Computed values

compound & symmetry & case & functional & remark & result \\
\hline
Na2HfMoO6 (sodium hafnium molybdenum oxide) & R3 & - & DFT (PBEsol) & - & theoretical smallest valence-to-conduction band gap at the same k-point 1.853 eV \\
CdHg2SeTe2 & P3m1 & - & DFT (PBEsol) & without LO-TO splitting & top zone-centre optical mode 165 1/cm \\
SnSi3 (tin silicide) & P3m1 & under uniaxial strain of +3.6% in the [1-100] direction & GFN1-xTB (tight binding) & - & ΔE vs. the undeformed cell 8.755 meV per atom; stress along the uniaxial loading direction (positive for tension) 3.274 GPa \\
Pb2SbNbO6 & Amm2 & - & MACE-MPA-0 (machine-learned potential) & - & volume per atom 17 A^3/atom \\
NbW2MoSe8 (niobium tungsten molybdenum selenide) & Pmm2 & +0.75% biaxial strain parallel to (010) & PBE+D3(BJ) & doubtful: the average over energy may be far from the value at the Fermi level itself, and can even change the other way & density of states within about 0.4 eV of the Fermi energy 0.260 states/eV per atom \\
rhombohedral NiS & - & - & RPBE & - & density of states within about 0.2 eV of the Fermi energy 0.518 states/eV per atom \\
Y2Sc5AlN8 (yttrium scandium aluminum nitride) & C222 & - & PET-OMat-S (machine-learned potential) & - & minimum optical phonon frequency ω_min at the Γ point (imaginary modes negative) -75.66 1/cm \\
SiPBr & Ima2 & +1% uniaxial strain along [001] & r2SCAN+D3(BJ) & - & theoretical smallest valence-to-conduction band gap at the same k-point 1.452 eV \\
Ti4MoCN4 & Imm2 & - & GFN1-xTB (tight binding) & - & volume per atom 9 A^3/atom \\
LuBi2O4Cl & P4/mmm & -1.5% biaxial strain in the (001) plane & DFT (PBE) & - & out-of-plane strain normal to (001) 1.014 % \\
MnPdPtNi9 & P4mm & - & DFT (PBEsol) & - & density ρ 10.78 g/cm3; mean nearest-neighbour (NN) spacing 2.499 Å; cell parameter a 3.566 Å; c 10.71 Å; avg. NN distance at the Pd site (12 neighbors) 2.537 Å \\
Mn2Pb2SnO8 (manganese lead tin oxide) & C2 & - & DFT (r2SCAN) & - & magnetization M 0.3 μB/atom \\